Q: What does r²SCAN+rVV10 give for a (0 0 1)-oriented surface of cobalt phosphosulfide (P2_1/c, No. 14) (film 13.3 angstroms in thickness)?
A: The ionisation energy is 5.21 eV.

Q: What does DFT (r2SCAN) give for the (100) surface of MgHgSe2 (Pna21) (11.1 Å film)?
A: The ionisation energy is 6.06 eV.

Q: What does DFT-PBEsol give for the (100) surface of Rb2SiH5F (I4mm) (8.6 Å film)?
A: The ionisation energy is 4.35 eV.

Q: What does N12 give for a (11-20)-oriented film of potassium zinc phosphide KZnP (approximately 8 Å thick, with Rb on the outermost K sites)?
A: The ionisation energy is 3.19 eV.